We ran r²SCAN+rVV10 on perovskite SrTiO3 with 2 La for Sr and 1 Sr vacancy in 8 formula units (lowest arrangement found, stress-free, space group P-4m2) (remark: not checked against measurements) and found that its mean lanthanum–ligand distance is 2.662 Å, its smallest nearest-neighbor distance around La is 2.578 Å, its ECN of La is 11.3, its maximum deviation of lanthanum from its ideal crystallographic position is 0.00 Å, its mean strontium–ligand distance is 2.726 Å and its smallest nearest-neighbor distance around Sr is 2.587 Å.

When (La, Al) co-substituted perovskite CaTiO₃ (2 La on Ca sites and 2 Al on Ti sites per 8 formula units) (space group P1, single quasi-random configuration, relaxed stress-free cell) is calculated with r²SCAN+rVV10 (remark: not checked against measurements), the mean lanthanum–ligand distance is 2.579 Å, the smallest nearest-neighbor distance around La is 2.407 Å, the ECN of La is 9.5, the maximum deviation of lanthanum from its ideal crystallographic position is 0.13 Å, the mean calcium–ligand distance is 2.513 Å and the smallest nearest-neighbor distance around Ca is 2.348 Å.